NbRu4Al (F-43m) | PBEsol | density of states within about 0.2 eV of the Fermi level 1.107 states/eV per atom | shear modulus (Hill average) 52.31 GPa | Young's modulus (Hill average) 146.9 GPa | elastic constant C11 291.0 GPa | elastic constant C12 237.1 GPa | elastic constant C44 81.31 GPa
Ni2CuSn (Fm-3m), -2% biaxial strain in the (111) plane | PBEsol | density of states within about 0.2 eV of the Fermi level 0.521 states/eV per atom | mean Fermi velocity 6.325 10⁵ m/s | energy relative to the unstrained cell 10.89 meV/atom | mean in-plane stress, positive in tension -6.969 GPa
rutile IrO2, shear strain of +6.75% between the [110] and [001] directions | v2-sregTM | density of states within about 0.2 eV of the Fermi level 0.496 states/eV per atom
cobalt aluminum germanide (Co4Al3Ge) (Pmmm), uniaxial strain ε = -3% along [001] | TASK | density of states within about 0.2 eV of the Fermi level 0.382 states/eV per atom | spin polarisation near the Fermi level 59.25 % | largest spin moment on one atom 0.507 μB
Gd3S2F4 (I4/mmm), uniaxially strained by +3% along [001], zero transverse strain | HSE06 | density of states within about 0.2 eV of the Fermi level 0.155 states/eV per atom | spin polarisation near the Fermi level 52.65 % | largest spin moment on one atom 7.037 μB | energy relative to the unstrained cell 6.029 meV/atom | uniaxial stress, positive in tension 3.607 GPa
InCuBi2O2S2 (P-4m2) | SG4 | density of states within about 0.2 eV of the Fermi level 0.310 states/eV per atom
iridium gallium germanide (Ir3GaGe2) (P6/mmm) | BLYP | density of states within about 0.2 eV of the Fermi level 0.458 states/eV per atom
zinc manganese chromium oxide (ZnMn2CrO6) (R3), -0.75% (0001) biaxial strain | PBEsol (remark: doubtful: the average over energy may be far from the value at the Fermi level itself, and can even change the other way) | density of states within about 0.2 eV of the Fermi level 0.275 states/eV per atom | spin polarisation near the Fermi level 89.53 %